First-principles data

[r²SCAN+rVV10] CsRaBi (P4/nmm): density = 5.58 g/cm³, energy above competing phases = 59 meV/atom, cohesive energy = 2.46 eV/atom
[r²SCAN+rVV10] Pd₂GaBr₇ (P1̄): density = 4.69 g/cm³, energy above competing phases = 32 meV/atom, cohesive energy = 2.80 eV/atom
[r²SCAN+rVV10] Ca₃La₂Sb₄ (P6₃/mcm): density = 4.94 g/cm³, cohesive energy = 4.11 eV/atom
[r2SCAN] Lu₇U₂N₁₀ (R3̄m): density = 11.84 g/cm³, energy above competing phases = 91 meV/atom, cohesive energy = 6.56 eV/atom, states at Fermi level = 0.25 per eV per atom
[r2SCAN] titanite-type CaSi₂O₅: density = 3.64 g/cm³, energy above competing phases = 61 meV/atom, cohesive energy = 6.32 eV/atom
[PBE] Mn4FeP3 (P6322): density = 6.87 g/cm³, energy above competing phases = 135 meV/atom, cohesive energy = 4.30 eV/atom, states at Fermi level = 0.78 per eV per atom
[r2SCAN] GdLuSc₂Al₄ (Pmmm): density = 5.27 g/cm³, energy above competing phases = 33 meV/atom, cohesive energy = 4.28 eV/atom, states at Fermi level = 0.36 per eV per atom
[r²SCAN+U] Ni₂TeO₆ (P4₂/mnm): density = 6.22 g/cm³, states at Fermi level = 0.173 per eV per atom
[r2SCAN] cesium permanganate (Pnma): density = 3.64 g/cm³, energy above competing phases = -2 meV/atom, cohesive energy = 4.14 eV/atom [lab value: density = 3.579 g/cm³ (orthorhombic)]
[r²SCAN+rVV10] Cs2RbInCl6 (R-3): density = 3.35 g/cm³, energy above competing phases = 20 meV/atom, cohesive energy = 3.33 eV/atom
[PBE] Li₂SiS₃ (Cmc2₁): density = 1.92 g/cm³, energy above competing phases = -52 meV/atom, cohesive energy = 3.90 eV/atom [lab value: density = 1.97 g/cm³ (equilibrium orthorhombic, calculated from lattice parameters)]
[r²SCAN+rVV10] KAg3HgS3 (P-6c2): density = 5.77 g/cm³, energy above competing phases = 53 meV/atom, cohesive energy = 2.94 eV/atom
[r2SCAN] Os₂VGa (Fm3̄m): density = 15.29 g/cm³, cohesive energy = 6.25 eV/atom, states at Fermi level = 0.17 per eV per atom
[r²SCAN+rVV10] Th(PO₂F₂)(PO₄) (P2₁/c): density = 4.66 g/cm³, energy above competing phases = 29 meV/atom, cohesive energy = 6.03 eV/atom
[PBE] HoIrSi (Pnma): density = 11.94 g/cm³, energy above competing phases = -40 meV/atom, states at Fermi level = 0.37 per eV per atom
[r2SCAN] YAuIn (F4̄3m): density = 8.68 g/cm³, energy above competing phases = 96 meV/atom, cohesive energy = 4.09 eV/atom, states at Fermi level = 1.32 per eV per atom
[r²SCAN+rVV10] K₂Zn₃Te₄ (P4₂/nnm): density = 4.77 g/cm³, cohesive energy = 2.65 eV/atom
[r²SCAN+U] Tl₃MnI₅ (I4/mcm): density = 6.12 g/cm³, energy above competing phases = 20 meV/atom
[r2SCAN] AgCdF₄ (I4/mcm): density = 6.14 g/cm³, energy above competing phases = -4 meV/atom, cohesive energy = 3.16 eV/atom
[r2SCAN] NaYSnS₄ (P4₁22): density = 3.39 g/cm³, energy above competing phases = 60 meV/atom, cohesive energy = 4.27 eV/atom
[r2SCAN] potassium orthovanadate (I4̄2m): density = 2.61 g/cm³, cohesive energy = 4.64 eV/atom
[r2SCAN] zirconium vanadate (P6₃/mmc): density = 2.55 g/cm³, energy above competing phases = -41 meV/atom, cohesive energy = 6.38 eV/atom [lab value: ZrV2O7 (cubic, Pa-3): density = 3.0223 g/cm³ (ceramic, 300 K, XRD Rietveld refinement)]
[r²SCAN+U] manganese(IV) oxyhydroxide (C2/m): density = 3.45 g/cm³ [lab value: MnO(OH)2 (amorphous): density = 2.58 g/cm³]
[PBE] cesium iodide (Cmcm): density = 3.90 g/cm³, energy above competing phases = 32 meV/atom, cohesive energy = 2.55 eV/atom [lab value: CsI (Pm-3m): density = 4.51 g/cm³ (298 K, unactivated), cohesive energy = 2.7 eV per atom (from formation heats)]